A (110)-oriented surface of anatase (titanium dioxide) (5.3-Å-thick slab) was studied in PBEsol+U, where its surface energy equals 1.26 J/m2. When TiO2 (anatase, I41/amd) is measured, the mean surface energy is 0.7 J/m².
A (010)-oriented surface of InAl₄P₃As₂ (Cm) (6.0-Å-thick slab) was studied in PBE+D3(BJ) (remark: doubtful: it includes the strain energy of another functional's geometry), where its surface energy equals 1.01 J/m2.
Within PBE, the (100) surface of TaNbN2 (Imm2) (8.9 Å film) is found to have a surface energy of 2.96 J/m2.
Within RPBE, a (110)-oriented surface of Ti₂TaAl₃ (Pmmm) (9.2-Å-thick slab) (remark: doubtful: it includes the strain energy of another functional's geometry) is found to have a surface energy of 1.74 J/m2.
A (11-20)-oriented surface of TaAl (P-6m2) (8.8-Å-thick slab) was studied in PET-OMat-S (machine-learned potential), where its surface energy equals 1.87 J/m2.
A (101)-oriented surface of HfWO₄ (P4/mmm) (8.7-Å-thick slab) was studied in PBE, where its surface energy equals 0.88 J/m2.
A (100)-oriented surface of alpha-tungsten trioxide (P4/ncc) (10.7-Å-thick slab) was studied in PBE, where its surface energy equals 0.77 J/m2.
The (10-10) surface of NbMo2 (P-3m1) (3.9 Å film) was studied in WC (remark: doubtful: it includes the strain energy of another functional's geometry), where its surface energy equals 3.10 J/m2.